According to revTPSS, La$_{2}$Ir (No. 166) has a calculated density of 8.51 g cm⁻³ and a DOS(E$_{F}$) of 1.05 per eV per atom. At the DFT-r2SCAN level, YCdTiO$_{4}$F (No. 62) shows a calculated density of 5.03 g cm⁻³, a decomposition energy (negative if stable) of 69 meV/atom and a cohesive energy of 5.87 eV atom⁻¹. According to r²SCAN+rVV10, WB2S4 (P-6m2) has a calculated density of 4.70 g cm⁻³, a decomposition energy (negative if stable) of 37 meV/atom and a cohesive energy of 5.39 eV atom⁻¹. At the DFT-r2SCAN level, SrIr$_{4}$Ga$_{3}$Bi (No. 129) shows a calculated density of 13.19 g cm⁻³, a decomposition energy (negative if stable) of 105 meV/atom, a cohesive energy of 4.98 eV atom⁻¹ and a DOS(E$_{F}$) of 0.39 per eV per atom. According to DFT-r2SCAN, Y$_{2}$HfO$_{5}$ (No. 15) has a calculated density of 6.65 g cm⁻³, a decomposition energy (negative if stable) of 79 meV/atom and a cohesive energy of 7.40 eV atom⁻¹. According to r²SCAN+rVV10, Li$_{3}$SbSe$_{4}$ (No. 31) has a calculated density of 3.80 g cm⁻³, a decomposition energy (negative if stable) of 12 meV/atom and a cohesive energy of 3.18 eV atom⁻¹. According to r²SCAN+rVV10, Sn(SO4)F2 (P4/n) has a calculated density of 3.16 g cm⁻³, a decomposition energy (negative if stable) of 31 meV/atom and a cohesive energy of 4.26 eV atom⁻¹. According to DFT-PBEsol, RhTe (No. 164) has a calculated density of 8.15 g cm⁻³, a decomposition energy (negative if stable) of 196 meV/atom and a DOS(E$_{F}$) of 0.70 per eV per atom. At the DFT-r2SCAN level, W$_{4}$IrB$_{4}$ (No. 12) shows a calculated density of 16.44 g cm⁻³, a decomposition energy (negative if stable) of 48 meV/atom, a cohesive energy of 7.40 eV atom⁻¹ and a DOS(E$_{F}$) of 0.38 per eV per atom. When Al2CO (wurtzite type, P63mc) is measured, the density is 3.09 g/cm³ (X-ray density, x-ray diffraction). According to DFT-r2SCAN, Al2CO (I-42d) has a calculated density of 3.05 g cm⁻³, a decomposition energy (negative if stable) of 102 meV/atom and a cohesive energy of 5.82 eV atom⁻¹. At the DFT-r2SCAN level, FeCoSn4 (I422) shows a calculated density of 8.57 g cm⁻³, a decomposition energy (negative if stable) of 216 meV/atom, a cohesive energy of 3.56 eV atom⁻¹ and a DOS(E$_{F}$) of 0.43 per eV per atom. At the DFT-r2SCAN level, Tc$_{9}$Al$_{8}$Ge$_{10}$ (No. 25) shows a calculated density of 7.92 g cm⁻³, a decomposition energy (negative if stable) of 22 meV/atom, a cohesive energy of 5.00 eV atom⁻¹ and a DOS(E$_{F}$) of 0.21 per eV per atom. At the r²SCAN+rVV10 level, LiMg$_{3}$AlTeSe$_{4}$ (No. 166) shows a calculated density of 4.04 g cm⁻³, a decomposition energy (negative if stable) of 64 meV/atom and a cohesive energy of 3.65 eV atom⁻¹. According to DFT-r2SCAN, Zn$_{47}$Cr$_{15}$Sn$_{2}$N$_{64}$ (No. 8) has a calculated density of 5.66 g cm⁻³, a decomposition energy (negative if stable) of 17 meV/atom and a cohesive energy of 3.64 eV atom⁻¹. At the DFT-r2SCAN level, Sm2FeRh5B2 (P4/mbm) shows a calculated density of 10.22 g cm⁻³, a decomposition energy (negative if stable) of 75 meV/atom and a DOS(E$_{F}$) of 0.42 per eV per atom. At the DFT-r2SCAN level, Ta$_{3}$C$_{2}$ (No. 148) shows a calculated density of 14.75 g cm⁻³, a decomposition energy (negative if stable) of 89 meV/atom, a cohesive energy of 8.40 eV atom⁻¹ and a DOS(E$_{F}$) of 0.39 per eV per atom. According to r²SCAN+rVV10, Sr2MgCdAs2Te (R3m) has a calculated density of 4.94 g cm⁻³, a decomposition energy (negative if stable) of 9 meV/atom and a cohesive energy of 3.51 eV atom⁻¹. At the DFT-r2SCAN level, NaSr$_{4}$SiS$_{4}$ (No. 117) (nonmagnetic calculation) shows a calculated density of 3.25 g cm⁻³ and a cohesive energy of 4.41 eV atom⁻¹. According to r²SCAN+U, Ni$_{6}$V$_{2}$O$_{9}$ (No. 148) has a calculated density of 6.06 g cm⁻³ and a decomposition energy (negative if stable) of 52 meV/atom. At the vdW-DF-cx level, Sc$_{2}$ON$_{2}$H$_{2}$ (No. 164) shows a calculated density of 3.10 g cm⁻³ and a decomposition energy (negative if stable) of 176 meV/atom. At the DFT-r2SCAN level, Sc3Co2Si3 (Cmcm) shows a calculated density of 4.50 g cm⁻³, a decomposition energy (negative if stable) of 5 meV/atom, a cohesive energy of 5.23 eV atom⁻¹ and a DOS(E$_{F}$) of 0.39 per eV per atom. At the DFT-r2SCAN level, Sr$_{5}$O(PO$_{4}$)$_{3}$ (No. 176) shows a calculated density of 4.06 g cm⁻³, a decomposition energy (negative if stable) of 23 meV/atom and a cohesive energy of 5.73 eV atom⁻¹. According to DFT-r2SCAN, Th$_{6}$Zn$_{3}$Ga$_{2}$Al$_{2}$Si$_{7}$ (No. 156) has a calculated density of 7.76 g cm⁻³, a decomposition energy (negative if stable) of 55 meV/atom, a cohesive energy of 4.84 eV atom⁻¹ and a DOS(E$_{F}$) of 0.55 per eV per atom. According to DFT-r2SCAN, Ni$_{2}$Th$_{7}$O$_{12}$ (No. 139) has a calculated density of 9.87 g cm⁻³, a decomposition energy (negative if stable) of 84 meV/atom and a cohesive energy of 7.61 eV atom⁻¹. At the r²SCAN+rVV10 level, Sn2SbTe (R3m) shows a calculated density of 6.54 g cm⁻³, a decomposition energy (negative if stable) of 50 meV/atom, a cohesive energy of 3.16 eV atom⁻¹ and a DOS(E$_{F}$) of 0.42 per eV per atom. At the DFT-r2SCAN level, BiAuO$_{2}$ (No. 13) shows a calculated density of 9.47 g cm⁻³ and a cohesive energy of 3.61 eV atom⁻¹. At the DFT-r2SCAN level, ThPdSn (F-43m) shows a calculated density of 9.74 g cm⁻³, a decomposition energy (negative if stable) of -117 meV/atom and a cohesive energy of 5.37 eV atom⁻¹. According to DFT-r2SCAN, CaAs$_{2}$O$_{6}$ (No. 15) has a calculated density of 3.28 g cm⁻³, a decomposition energy (negative if stable) of 94 meV/atom and a cohesive energy of 4.60 eV atom⁻¹. According to r²SCAN+rVV10, CsBi$_{2}$CuSe$_{4}$ (No. 36) has a calculated density of 6.67 g cm⁻³, a decomposition energy (negative if stable) of 24 meV/atom and a cohesive energy of 3.23 eV atom⁻¹. At the DFT-r2SCAN level, CaMg5N4 (P63/mmc) shows a calculated density of 2.63 g cm⁻³, a decomposition energy (negative if stable) of 140 meV/atom and a cohesive energy of 3.79 eV atom⁻¹. At the DFT-r2SCAN level, Ir$_{3}$PtSn$_{4}$ (No. 14) shows a calculated density of 13.18 g cm⁻³, a decomposition energy (negative if stable) of -3 meV/atom, a cohesive energy of 5.36 eV atom⁻¹ and a DOS(E$_{F}$) of 0.38 per eV per atom. According to DFT-r2SCAN, Co$_{3}$Ni$_{2}$Pt (No. 2) has a calculated density of 11.72 g cm⁻³, a decomposition energy (negative if stable) of 55 meV/atom, a cohesive energy of 4.89 eV atom⁻¹ and a DOS(E$_{F}$) of 0.84 per eV per atom.